Computed values

Within GGA-PBE, In3AlN3As (No. 156) (remark: doubtful: it includes the strain energy of another functional's geometry) is found to have a heat of formation of -0.1 eV atom⁻¹.
Ti4C3N (No. 221) was studied in PET-MAD-S 1.6 (machine-learned potential), where its heat of formation equals -1.3 eV atom⁻¹.
IrCuGe2 (No. 58) was studied in GGA-PBE, where its heat of formation equals -0.1 eV atom⁻¹.
Within GGA-PBE, Fe2PtPdNi4 (Pmmm) (remark: doubtful: it includes the strain energy of another functional's geometry) is found to have a heat of formation of -0.1 eV atom⁻¹.
TiCoSi (No. 62) was studied in MACE-MPA-0 (machine-learned potential), where its heat of formation equals -0.8 eV atom⁻¹.
MoC2 (P6222) was studied in DFT-LDA, where its heat of formation equals 1.2 eV atom⁻¹.
Co2PtNiSi4 (Pm) was studied in PET-OMat-S (machine-learned potential), where its heat of formation equals -0.6 eV atom⁻¹.
Within MACE-MPA-0 (machine-learned potential), SrSnO2 (No. 160) is found to have a heat of formation of -2.0 eV atom⁻¹.